{"compound": "La3In3SnTe7", "space_group": "R3, rhombohedral", "method": "DFT-HSE06", "calculated band gap [eV]": 1.25}
{"compound": "Zr3I2Br4", "space_group": "Cm, monoclinic", "system": "temperature: 300, doping: 20", "method": "DFT-r2SCAN", "conductivity mass with 10²⁰ electrons per cm³ at 300 K [mₑ]": 0.72, "complexity factor with 10²⁰ electrons per cm³ at 300 K": 4.5, "peak power factor with electrons at 300 K for 10 fs along the best axis [μW/(cm K²)]": 21.2, "conductivity mass with 10²⁰ holes per cm³ at 300 K [mₑ]": 0.67, "complexity factor with 10²⁰ holes per cm³ at 300 K": 2.8, "peak power factor with holes at 300 K for 10 fs along the best axis [μW/(cm K²)]": 14.3}
{"compound": "Na2TiO3", "space_group": "P21/c, monoclinic", "system": "gap: G0W0, wavelength: 278, thickness: 500", "method": "r2SCAN+rVV10 with independent particles and G0W0's gap", "spread of the onset of absorption between polarisations [eV]": 0.29, "absorption coefficient at 278 nm [per μm]": 0.00, "limiting solar efficiency of a film 500 nm thick [%]": 0.0, "electronic permittivity by independent particles": 2.96, "Abbe number": 43.3}
{"compound": "CaIn2Te4", "space_group": "R-3m", "method": "r2SCAN+rVV10, averaged at 300 K", "mean hole mass [mₑ]": 1.07}
{"compound": "Zn6SiO8", "space_group": "P-42m, tetragonal", "method": "a calculation of effective masses (r2SCAN on HSE06's structure, without spin-orbit coupling)", "mean hole mass [mₑ]": 2.96, "density-of-states mass of the electrons [mₑ]": 0.30, "electron mass in the lightest direction [mₑ]": 0.30, "electron mass in the heaviest direction [mₑ]": 0.32, "electrons' distance to the next band at their edge [eV]": 3.02, "density-of-states mass of the holes [mₑ]": 6.03}
{"compound": "K2CaTiO4", "space_group": "I-4", "method": "DFT-r2SCAN", "net magnetic moment [μB/atom]": 0.00}
{"compound": "Ba2Ni9B6", "space_group": "R-3c", "method": "DFT-r2SCAN", "formation energy [eV/atom]": -0.32}
{"compound": "CaNi4As2", "space_group": "P42/mnm, tetragonal", "method": "r2SCAN+rVV10", "highest plasma frequency [eV]": 3.55, "ratio of the highest to the middle plasma frequency": 1.2}
{"compound": "InGaSe2", "space_group": "P63mc, hexagonal", "method": "r2SCAN+rVV10", "volume [Å³/atom]": 26.8}
{"compound": "Lu3AlN", "space_group": "Pm-3m", "method": "DFT-r2SCAN", "density [g/cm³]": 9.60, "energy above competing phases [meV/atom]": -34, "cohesive energy [eV/atom]": 5.33, "states at Fermi level [per eV per atom]": 0.38}
{"compound": "hexagonal LiZnSb", "space_group": "P63mc", "system": "element: Sb", "method": "PBEsol, harmonic", "lowest optical phonon at Γ (negative if imaginary) by PBEsol [cm⁻¹]": 62, "highest phonon at Γ without the LO shift by PBEsol [cm⁻¹]": 262, "lowest phonon among the waves that double the cell (negative if imaginary) by PBEsol [cm⁻¹]": 20, "most imaginary phonon (negative, or 0 if there is none) by PBEsol [cm⁻¹]": 0, "top of the phonon spectrum by PBEsol [cm⁻¹]": 282, "mean phonon frequency by PBEsol [cm⁻¹]": 154}
{"compound": "La2YbS4", "space_group": "I-42d, tetragonal", "method": "DFT-r2SCAN", "formation energy [eV/atom]": -2.49}